Computed values

- InV2 (I4/mmm): PBEsol+DMFT largest screened d-shell local moment in the paramagnetic phase 0.292 μ_B, maximum equal-time d-shell moment 1.940 μ_B, quasiparticle mass enhancement 1.382
- LaCo4B (P6/mmm): PBEsol+DMFT largest screened d-shell local moment in the paramagnetic phase 1.129 μ_B, maximum equal-time d-shell moment 1.695 μ_B
- AsSiTe2Ti2 (P-4m2): PBEsol+DMFT largest screened d-shell local moment in the paramagnetic phase 0.116 μ_B, maximum equal-time d-shell moment 1.613 μ_B, quasiparticle mass enhancement 1.140
- FeNb8S9 (R3m), close dopant pair: PBEsol+DMFT largest screened d-shell local moment in the paramagnetic phase 2.548 μ_B, maximum equal-time d-shell moment 2.736 μ_B
- MnSe4Ta2 (P-1): PBEsol+DMFT largest screened d-shell local moment in the paramagnetic phase 4.060 μ_B, maximum equal-time d-shell moment 4.138 μ_B
- LaBiRu2O6 (Imm2), neutral O vacancy (site 3 of 3), 30-atom cell: PBEsol+DMFT largest screened d-shell local moment in the paramagnetic phase 0.916 μ_B, maximum equal-time d-shell moment 1.624 μ_B
- Al3Ti (I4/mmm), Fe dopant on an Al site (site 2 of 5), x_Fe = 8.33%: PBEsol+DMFT largest screened d-shell local moment in the paramagnetic phase 1.110 μ_B, maximum equal-time d-shell moment 2.036 μ_B
- Fe2Pt (Fd-3m): PBEsol+DMFT largest screened d-shell local moment in the paramagnetic phase 2.163 μ_B, maximum equal-time d-shell moment 2.554 μ_B
- TiTe2 (R-3m): PBEsol+DMFT largest screened d-shell local moment in the paramagnetic phase 0.115 μ_B, maximum equal-time d-shell moment 1.536 μ_B, quasiparticle mass enhancement 1.154
- Sn2TiO4 (P42/mbc), H substituting for O (next to 1 Sn and 2 Ti), 1 in 16: PBEsol+DMFT (remark: doubtful: the run may have ended in a false, metastable or unconverged electronic or spin state) largest screened d-shell local moment in the paramagnetic phase 0.003 μ_B, maximum equal-time d-shell moment 1.105 μ_B
- CaMnIn4S8 (R3m): PBEsol+DMFT (remark: not the ground state) largest screened d-shell local moment in the paramagnetic phase 4.544 μ_B, maximum equal-time d-shell moment 4.584 μ_B
- CoNbP (P31m), neutral P vacancy (9-fold site), 27 atoms per supercell: PBEsol+DMFT largest screened d-shell local moment in the paramagnetic phase 0.188 μ_B, maximum equal-time d-shell moment 1.726 μ_B
- Ruddlesden–Popper Ba3O7Sn2, Fe dopant on a Sn site, site fraction 1/4: PBEsol+DMFT largest screened d-shell local moment in the paramagnetic phase 3.905 μ_B, maximum equal-time d-shell moment 4.019 μ_B
- CsCl-type CoSi, W dopant on a Co site, x_W = 12.5%: PBEsol+DMFT largest screened d-shell local moment in the paramagnetic phase 0.250 μ_B, maximum equal-time d-shell moment 1.330 μ_B
- MnFe3 (P4/mmm), Cr substituting for Mn, 25% Cr: PBEsol+DMFT largest screened d-shell local moment in the paramagnetic phase 1.890 μ_B, maximum equal-time d-shell moment 2.645 μ_B
- monoclinic Pt3Si, Fe dopant on a Pt site (site 1 of 3), x_Fe = 4.17%: PBEsol+DMFT largest screened d-shell local moment in the paramagnetic phase 1.958 μ_B, maximum equal-time d-shell moment 2.374 μ_B